monoclinic K2LiNbO4 (potassium lithium niobium oxide) (No. 12); r2SCAN shifted to the HSE06 gap; n (λ = 589 nm, E at 32° to a) 1.72; refractive index for 589 nm light polarised parallel to the b-axis 1.73; refractive index at 589 nm at 31° to the c axis 1.74
orthorhombic Rb2LiSbS4 (No. 70); r2SCAN+rVV10 shifted to the HSE06 gap; refractive index na at 589 nm 2.07; refractive index for 589 nm light polarised parallel to the b-axis 2.08; refractive index at 589 nm for light polarized along c 2.02
monoclinic Sr5N2Se2 (No. 12); r2SCAN+rVV10 shifted to the HSE06 gap; refractive index n at 589 nm for polarisation normal to (100) 2.48; refractive index for 589 nm light polarised parallel to the b-axis 2.65; refractive index at 589 nm for light polarized along c 2.65
TlY(BO3)2 (R-3); r2SCAN shifted to the HSE06 gap; RI at 589 nm (polarization ⊥ c) 1.95; refractive index at 589 nm for light polarized along c 1.84